## GaSc4YN6 in C2, No. 5
DFT (r2SCAN) results
formation energy: -1.74 eV per atom

## Bi2Ir in P2_1/c, No. 14
DFT (PBEsol) results
remark: doubtful
volume: 24.5 Å³ per atom

## Si3Ge3N8 in Pm
MACE-MPA-0 (machine-learned potential) results
formation energy: -0.63 eV per atom

## PtPdGeSi in P21/m
DFT (PBEsol) results
volume: 15.4 Å³ per atom